[LAK on r²SCAN geometries] AlN (P63mc) with Te on 6.25% of the N sites (3.0×10²¹ cm⁻³), periodic array of neutral dopants, at the undoped r2SCAN lattice, no spin-orbit coupling (remark: not checked against measurements; the structure may be peculiar to so small a cell): theoretical mean energy of the minority-spin Te p level in the gap above the valence band edge = 0.91 eV, theoretical bottom of the minority-spin Te p level in the gap above the valence band edge = 0.59 eV, theoretical E_top(Te p, minority spin, in gap) − E_VBM = 1.40 eV, fractional occupation of the minority-spin Te p level within the gap = 100 %, percentage of the minority-spin Te p in-gap level residing on the Te atom = 47 %